First-principles data

DFT (r2SCAN) run on baddeleyite-type hafnium(IV) oxide, oxygen self-interstitial, net spin moment: 1 μB for charge -1, 0 μB for charge -2 (remark: one charge is never the lowest (negative U); the host also self-traps holes; from an extrapolated curve; such barriers missed their lab check, and real ones can be far lower) finished: classical capture barrier from the configuration-coordinate curves (hole capture at charge -2) = 0.00 eV, Marcus capture barrier (hole capture at charge -2) = 0.00 eV